Simulation summary

When AlBN₂ in Pc is calculated with HISS, the theoretical band gap is 4.63 eV.
When a (112̄0)-oriented surface of BaMgAsH in P3m1 (9.0 Å film) is calculated with HSE06, the electron affinity is 2.11 eV.
We ran PBEsol on a neutral vacant Ti site (VTi) in TiNbC in R3̄m (24-atom cell) and found that its density of states within about 0.4 eV of the Fermi level is 0.633 states/eV per atom.
We ran r²SCAN+D3(BJ) on a sheet of VSnS4 in Pmn21 (1 layer) and found that its formation energy is -0.68 eV per atom.